Calculated properties

Compound & Symmetry & Method & Hole mass (harmonic mean over directions) [m_e] \\
\hline
Hf4ZrS6Se4 & P3m1, #156 & r2SCAN+D3(BJ)-ATM & 0.343 \\